Simulation summary

compound & case & method & remark & log10 of the rate in s⁻¹ per unoccupied site for gas-phase reactant at 1 Torr crossing the barrier at 100 °C & log10 of the rate in s⁻¹ per unoccupied site for gas-phase reactant at 1 Torr crossing the barrier at 200 °C & log10 of the rate in s⁻¹ per unoccupied site for gas-phase reactant at 1 Torr crossing the barrier at 300 °C & log10 of the rate in s⁻¹ per unoccupied site for gas-phase reactant at 1 Torr crossing the barrier at 400 °C \\
\hline
H-covered Si(100)-(2×1) at 1 ML (one H per dimer atom) & reaction Si-H* + MoOCl4 → Si-MoOCl3* + HCl (ligand exchange on a hydrogen-ended surface), 1.18 nm² simulation cell & transition-state theory on rev-vdW-DF2//r²SCAN+rVV10 & not checked against measurements; a higher saddle may lie on the way; the path was followed in a higher electronic state & -3.6 & -2.7 & -2.0 & -1.6 \\